Task: estimate the EAM (force field) result for W3Ta2Mo (P4/mmm).
Answer: C44 124.4 GPa, Poisson's ratio νH in the Hill approximation 0.305, polycrystalline longitudinal sound velocity 4.910 km/s, polycrystalline shear wave velocity 2.602 km/s and Debye temperature (elastic) 340.3 K

Task: estimate the GFN1-xTB (tight binding) result for Al2GaBAs4 (R3m).
Answer: C44 26.71 GPa, Poisson's ratio νH in the Hill approximation 0.337, calculated Vickers hardness (empirical relation) 4.398 GPa, polycrystalline longitudinal sound velocity 5.137 km/s, polycrystalline shear wave velocity 2.548 km/s and Debye temperature (elastic) 313.2 K